When the reaction SiH3Cl → SiH3* + Cl* on dried amorphous SiO2, with strained, exposed Si and 1.4 free OH per nm² (1.45 nm² cell, gas at 10 Pa) is calculated with transition-state theory on r2SCAN+rVV10 (remark: this method missed its lab check on sticking probabilities; one patch of a glass that a learned potential made; the slab has a lower form), the log10(r_net / s⁻¹) per site at 150 °C, competing reactions neglected is -2.2, the log10(r_net / s⁻¹) per site at 250 °C, competing reactions neglected is -1.7, the log10(r_net / s⁻¹) per site at 350 °C, competing reactions neglected is -1.4 and the log10(r_net / s⁻¹) per site at 450 °C, competing reactions neglected is -1.1.

When CH₃CH(C)NC(CH₃)NCH(CH)CH₃* → CH₃CH(C)NC(CH₃)N* + CH₃CHCH* on Co(0001) is calculated with harmonic transition-state theory on r2SCAN+rVV10//rev-vdW-DF2 (remark: the same calculation in rev-vdW-DF2 missed its lab check on barriers; its magnetic state may differ from rev-vdW-DF2's), the 200 °C forward rate constant, log10(k/s⁻¹) is 6.8, the 300 °C forward rate constant, log10(k/s⁻¹) is 7.9, the 400 °C forward rate constant, log10(k/s⁻¹) is 8.8 and the log10 of the reverse reaction rate per site in s⁻¹ at unit coverages and 300 °C is 3.6.

We ran r2SCAN+rVV10 on Hf(NEtMe)4 adsorbed on Si(111), with one CH3 on each top Si atom (coverage 0.65 per nm², intact) and found that its deformation energy of the surface is 0.00 eV, its adsorbate distortion energy is 0.04 eV, its ΔE_int of the deformed adsorbate and slab is -0.67 eV and its nonlocal dispersion contribution to the adsorption energy is -0.51 eV.

When an O atom (neighbours Zn at 1.91 Å (which has 3 O), Ga at 1.93 Å (4 O), Zn at 2.12 Å (4 O), In at 2.26 Å (5 O); 2.48 Å from the defect) at an O vacancy (charge +2; the missing O was bonded to 2 In and 1 Zn; nearest metals In at 2.2 Å, In at 2.4 Å, Zn at 2.6 Å, Zn at 3.7 Å and Zn at 3.7 Å) in amorphous InGaZnO₄ with a low mass density of 5.53 g cm⁻³ is calculated with LAK ΔSCF on r2SCAN geometries (remark: not checked against measurements; a learned potential made the glass; without the cell's charged background, about 0.2 eV higher per unit of positive charge), the ΔBE(O 1s) relative to the O mean in the defect-free film is 0.67 eV.